Computed values

According to r²SCAN+U, of the electrons alone, at long wavelengths, hexagonal WO3 (P63/m) has an optical anisotropy Δn of 0.100 and a n of 1.846. Experimentally, WO3 (P21/c) has a size of the birefringence of 0.42 (single crystal, 298 K, maximum birefringence, modified Chaulnes method) and a refractive index of 2.3.
According to r²SCAN, of the electrons alone, at long wavelengths, orthorhombic Sc2Si4O11 (C2221) has an optical anisotropy Δn of 0.056 and a n of 1.756.
According to r²SCAN+U, of the electrons alone, at long wavelengths, cubic TiV2O7 (Pa-3) has an optical anisotropy Δn of 0.000 and a n of 2.177.
At the r²SCANh, of the electrons alone, at long wavelengths level, tetragonal MgAl2GeAs4 (I-4) shows an optical anisotropy Δn of 0.018 and a n of 2.982.